* Ge(110) surface with each topmost Ge atom bonded to one H atom, etch step (*Ge)(*GeH)2Ge• + CCl4(g) → (*Ge)(*GeH)2GeCl + CCl3(g) (the dangling bond taking Cl from CCl4), cell area 1.36 nm²: r2SCAN+rVV10 Ge-Cl distance at the transition state (a bond that the reaction forms) 2.83 Å, scissile Cl–C bond length in the transition structure 1.88 angstrom